Calculated properties

crystal  symmetry  case  method  remark  result
orthorhombic LiFeNbO4  No. 74  -  r2SCAN  doubtful: it includes the strain energy of another functional's geometry  heat of formation -2.22 eV atom⁻¹
monoclinic ordered Ge0.5Si0.5O2  No. 5  +0.75% biaxial strain in the (001) plane  HSE06@PBE  -  calculated band gap E_g 6.07 eV
tetragonal Na3Cl2F  No. 139  on the lattice of Ag3Cl2F  PBE+D3(BJ)  -  average high-frequency dielectric constant 2.372; orientationally averaged refractive index in the long-wavelength limit 1.540; double refraction (n_e − n_o) -0.019
cubic MgNiO2  No. 227  on the lattice of FeNiO2  PBE  -  maximum spin magnetic moment on a single atom 1.561 μ_B